Simulation summary

Formula	Space group	System	Method	Result	measured
MnRhCoGa	F-43m, no. 216	-	DFT-LDA	isotropic aggregate V_P 6.037 km s⁻¹; speed of sound (shear waves, polycrystal) 3.082 km s⁻¹; elastic Debye temperature θ_D 449.6 K	-
Heusler MnCo2Sn	-	-	HSE	density of states N(E) averaged over approximately E_F ± 0.4 eV 0.521 states/eV per atom; spin polarization P close to the Fermi level -43.96 %; maximum site-projected spin moment 3.776 Bohr magnetons	ordered moment = 3.6 μB (L2_1, for Mn)
Mn2FeIr2CoAlGa	P-4m2, no. 115	2 + 2 superlattice	r²SCAN	maximum site-projected spin moment 3.514 Bohr magnetons	-
Ir2Ni4Al2C	P4/mmm, no. 123	-	GGA-PBEsol	reflectance at 589 nm 57.61 %; refractive index at 589 nm 2.688; Im(ñ) at 589 nm 3.430; refractive index at 193 nm 2.219; Im(ñ) at 193 nm 1.811	-
Hf2Ta2WRu	P4/mmm, no. 123	1 + 1 superlattice	r²SCAN	volume per atom 17.8 A^3/atom	-
Mn3Co	Pmmn, no. 59	-	HSE12	density of states N(E) averaged over approximately E_F ± 0.4 eV 0.676 states/eV per atom	-
Zn2VSe2S2	C2, no. 5	1 + 1 superlattice	optB88-vdW	net magnetization 0.14 μ_B/atom	-
NaLiPbGeBr3Cl3	R3, no. 146	2 + 2 superlattice	GGA-PBEsol	formation enthalpy -1.25 eV/atom	-
beta-mercury sulfide	F-43m, no. 216	-	SG4	shear modulus (VRH average) 15.56 GPa; aggregate Young's modulus Y (VRH) 42.93 GPa; C11 70.14 GPa; C12 54.03 GPa; C44 24.14 GPa; ν_H 0.380	C11 = 81.3 GPa (cubic), C12 = 62.2 GPa (β, 300 K), C44 = 26.4 GPa (β, 300 K)
φ-AgIn2	-	-	WC	density of states N(E) averaged over approximately E_F ± 0.4 eV 0.403 states/eV per atom	-
AgLaPd2Al2	P-3m1, no. 164	-	GGA-PBEsol	calculated E_gap 0.00 eV	-
yttrium nickel borocarbide (YNi2B2C)	I4/mmm, no. 139	-	MACE-MPA-0 (machine-learned potential)	volume per atom 10.8 A^3/atom	-